Simulation summary

At the LAK on r2SCAN geometries level, a Zn atom (bonded to 4 O; 3.38 Å from the defect) at an O vacancy holding one H (charge +1; as H on metal; the missing O was bonded to 1 In, 1 Ga and 2 Zn; nearest metals Ga at 1.9 Å, Zn at 2.0 Å, In at 2.1 Å, Zn at 2.6 Å and Ga at 3.5 Å) in amorphous phase of InGaZnO$_4$ (270 K/ps quench) (remark: such values missed their lab check; a learned potential made the glass) shows a ⁶⁷Zn quadrupole coupling constant (C_Q) of 38.0 MHz. At the ωB97M-V//r2SCAN+rVV10 level, CF$_2$/a-SiO$_2$ (dried surface, strained exposed Si, 1.4 free OH nm⁻²) (coverage 0.69 per nm², reacted: its C on 1 O and 1 Si, inserted into a surface bond, and in the surface 1 Si-O bond opened) (remark: the same calculation in r2SCAN+rVV10 missed its lab check; one small patch, and a learned potential made the glass; the surface is metastable, as it has a lower form; other products may be lower) shows a reactive adsorption energy from the gas (negative if exothermic) of -2.57 eV.